Simulation summary

LAK on r2SCAN+rVV10 geometries run on S-doped 2H-MoSe2 (P63/mmc) with 1% of Se sites substituted (3.2×10²⁰ cm⁻³), layered bulk, neutral dopants in a periodic supercell, undoped r2SCAN+rVV10 lattice parameters, without SOC (remark: not checked against measurements) finished: ratio of doped to pristine conduction band velocity where EF would lie with one electron per dopant, corrected for the array's zone folding = 0.99, unfolded CB spectral weight at EF assuming 1 e⁻ per dopant = 100 %, fraction of conduction-band weight on sulfur at the level one electron per dopant would fill to = 0.2 %, conduction-band character from the original atom on the dopant site before substitution, at the one-electron-per-dopant Fermi level = 0.2 %
r2SCAN on r2SCAN+rVV10 geometries run on Sb-doped 2H-WSe2 (P63/mmc) with 1% of Se sites substituted (3.2×10²⁰ cm⁻³), layered bulk, neutral dopants in a periodic supercell, undoped r2SCAN+rVV10 lattice parameters, without SOC (remark: not checked against measurements) finished: zone-folding-corrected Fermi velocity ratio vF(doped)/vF(undoped band) = 0.93, spectral weight retained by the unfolded band at EF = 88 %, Sb-projected weight of the band at EF = 3.6 %, projection of the pristine host band onto the atom the dopant replaces, at the Fermi surface = 0.3 %
r2SCAN meta-GGA run on CdTe (F-43m) with I on 3.12% of the Te sites (4.5×10²⁰ cm⁻³), periodic array of neutral dopants, at the undoped r2SCAN+rVV10 lattice, no spin-orbit coupling (remark: not checked against measurements) finished: zone-folding-corrected Fermi velocity ratio vF(doped)/vF(undoped band) = 0.99, spectral weight retained by the unfolded band at EF = 98 %, I-projected weight of the band at EF = 1.6 %, projection of the pristine host band onto the atom the dopant replaces, at the Fermi surface = 1.7 %
r2SCAN on r2SCAN+rVV10 geometries run on Mo-doped 2H-WSe2 (P63/mmc) with 4.17% of W sites substituted (6.7×10²⁰ cm⁻³), layered bulk, neutral dopants in a periodic supercell, undoped r2SCAN+rVV10 lattice parameters, without SOC (remark: not checked against measurements) finished: ratio of doped to pristine conduction band velocity where EF would lie with one electron per dopant, corrected for the array's zone folding = 0.97, unfolded CB spectral weight at EF assuming 1 e⁻ per dopant = 97 %, fraction of conduction-band weight on molybdenum at the level one electron per dopant would fill to = 8.0 %, conduction-band character from the original atom on the dopant site before substitution, at the one-electron-per-dopant Fermi level = 3.2 %
TASK on r2SCAN geometries run on Zn2SnO4 (P4122):Ce_Zn 12.5%, 3.1×10²¹ cm⁻³, periodically repeated neutral dopants, site with 4 O neighbors, r2SCAN lattice constants of the pristine host, no SOC (remark: not checked against measurements) finished: zone-folding-corrected Fermi velocity ratio vF(doped)/vF(undoped band) = 0.97, spectral weight retained by the unfolded band at EF = 78 %, Ce-projected weight of the band at EF = 8.7 %, projection of the pristine host band onto the atom the dopant replaces, at the Fermi surface = 3.1 %
HSE06 on r2SCAN geometries run on ZnO (P63mc) with Ti on 6.25% of the Zn sites (2.6×10²¹ cm⁻³), periodic array of neutral dopants, at the undoped r2SCAN lattice, site symmetry m, no spin-orbit coupling (remark: not checked against measurements; another form is close in energy, and other methods may prefer it) finished: zone-folding-corrected Fermi velocity ratio vF(doped)/vF(undoped band) = 1.01, spectral weight retained by the unfolded band at EF = 94 %, Ti-projected weight of the band at EF = 3.5 %, projection of the pristine host band onto the atom the dopant replaces, at the Fermi surface = 2.7 %
LAK on r2SCAN geometries run on InGaZnO4 (R3m) with La on 6.25% of the Zn sites (7.7×10²⁰ cm⁻³), crystal with Ga and Zn in separate layers, periodic array of neutral dopants, at the undoped r2SCAN lattice, no spin-orbit coupling (remark: not checked against measurements) finished: zone-folding-corrected Fermi velocity ratio vF(doped)/vF(undoped band) = 0.98, spectral weight retained by the unfolded band at EF = 97 %, La-projected weight of the band at EF = 0.6 %, projection of the pristine host band onto the atom the dopant replaces, at the Fermi surface = 0.5 %
HSE06 on r2SCAN geometries run on Be-doped BAs (F-43m, 5.7×10²⁰ cm⁻³, 1.56% of B sites substituted), periodically repeated neutral dopants, lattice constants fixed at the undoped r2SCAN values, no SOC (remark: not checked against measurements) finished: zone-folding-corrected Fermi velocity ratio vF(doped)/vF(undoped band) = 0.99, spectral weight retained by the unfolded band at EF = 94 %, Be-projected weight of the band at EF = 1.9 %, projection of the pristine host band onto the atom the dopant replaces, at the Fermi surface = 0.7 %
TASK on r2SCAN+rVV10 geometries run on Si-doped 2H-WSe2 (P63/mmc) with 2.08% of Se sites substituted (6.7×10²⁰ cm⁻³), layered bulk, neutral dopants in a periodic supercell, undoped r2SCAN+rVV10 lattice parameters, without SOC (remark: not checked against measurements) finished: ratio of doped to undoped valence-band velocity, folding-corrected, at the level for one hole per dopant = 0.76, retained unfolding weight (valence band, at the level for 1 hole per dopant) = 72 %, Si-projected weight of the valence band at the energy reached by one hole per dopant = 1.4 %, pristine-crystal projected weight of the VB on the substituted atom at the level one hole per dopant would reach = 0.5 %
TASK on r2SCAN geometries run on GaN (space group P63mc) doped with 2.7×10²¹ cm⁻³ Y (6.25% of the Ga sublattice), periodically repeated neutral dopants, lattice constants fixed at the undoped r2SCAN values, no SOC (remark: not checked against measurements) finished: ratio of doped to pristine conduction band velocity where EF would lie with one electron per dopant, corrected for the array's zone folding = 0.98, unfolded CB spectral weight at EF assuming 1 e⁻ per dopant = 89 %, fraction of conduction-band weight on yttrium at the level one electron per dopant would fill to = 2.7 %, conduction-band character from the original atom on the dopant site before substitution, at the one-electron-per-dopant Fermi level = 2.3 %
r2SCAN meta-GGA run on InN (space group P63mc) doped with 2.0×10²¹ cm⁻³ Sn (6.25% of the In sublattice), periodically repeated neutral dopants, lattice constants fixed at the undoped r2SCAN values, no SOC (remark: not checked against measurements) finished: zone-folding-corrected Fermi velocity ratio vF(doped)/vF(undoped band) = 1, spectral weight retained by the unfolded band at EF = 96 %, Sn-projected weight of the band at EF = 3.8 %, projection of the pristine host band onto the atom the dopant replaces, at the Fermi surface = 2.5 %
LAK on r2SCAN geometries run on InGaZnO4 in the R3m structure with 11.1% Mn occupancy of the Zn positions (dopant density 1.4×10²¹ cm⁻³), ordered uncharged dopants in a crystal with separate gallium and zinc layers, r2SCAN-optimized lattice of the undoped material, spin-orbit effects ignored (remark: not checked against measurements) finished: ratio of doped to pristine conduction band velocity where EF would lie with one electron per dopant, corrected for the array's zone folding = 0.99, unfolded CB spectral weight at EF assuming 1 e⁻ per dopant = 99 %, fraction of conduction-band weight on manganese at the level one electron per dopant would fill to = 0.8 %, conduction-band character from the original atom on the dopant site before substitution, at the one-electron-per-dopant Fermi level = 0.9 %
TASK on r2SCAN+rVV10 geometries run on 2H-WS2 (P63/mmc) with Mo on 4.17% of the W sites (7.7×10²⁰ cm⁻³), bulk layered crystal, periodic array of neutral dopants, at the undoped r2SCAN+rVV10 lattice, no spin-orbit coupling (remark: not checked against measurements) finished: ratio of doped to pristine conduction band velocity where EF would lie with one electron per dopant, corrected for the array's zone folding = 1, unfolded CB spectral weight at EF assuming 1 e⁻ per dopant = 84 %, fraction of conduction-band weight on molybdenum at the level one electron per dopant would fill to = 5.3 %, conduction-band character from the original atom on the dopant site before substitution, at the one-electron-per-dopant Fermi level = 3.1 %
TASK on r2SCAN geometries run on InGaZnO4 in the R3m structure with 11.1% La occupancy of the In positions (dopant density 1.4×10²¹ cm⁻³), ordered uncharged dopants in a crystal with separate gallium and zinc layers, r2SCAN-optimized lattice of the undoped material, spin-orbit effects ignored (remark: not checked against measurements) finished: ratio of doped to pristine conduction band velocity where EF would lie with one electron per dopant, corrected for the array's zone folding = 1.01, unfolded CB spectral weight at EF assuming 1 e⁻ per dopant = 94 %, fraction of conduction-band weight on lanthanum at the level one electron per dopant would fill to = 0.4 %, conduction-band character from the original atom on the dopant site before substitution, at the one-electron-per-dopant Fermi level = 2.8 %
TASK on r2SCAN geometries run on Tl-doped GaP (F-43m, 7.7×10²⁰ cm⁻³, 3.12% of Ga sites substituted), periodically repeated neutral dopants, lattice constants fixed at the undoped r2SCAN values, no SOC (remark: not checked against measurements) finished: ratio of doped to pristine conduction band velocity where EF would lie with one electron per dopant, corrected for the array's zone folding = 0.97, unfolded CB spectral weight at EF assuming 1 e⁻ per dopant = 87 %, fraction of conduction-band weight on thallium at the level one electron per dopant would fill to = 6.7 %, conduction-band character from the original atom on the dopant site before substitution, at the one-electron-per-dopant Fermi level = 1.9 %
r2SCAN meta-GGA run on F-43m AlSb with [Se_Sb] = 1.1×10²¹ cm⁻³ (6.25% of Sb sites), periodically repeated neutral impurity, at the pure host's r2SCAN+rVV10 lattice constants, SOC not included (remark: not checked against measurements; the mass is rough, as the band is strongly mixed) finished: zone-folding-corrected Fermi velocity ratio vF(doped)/vF(undoped band) = 0.92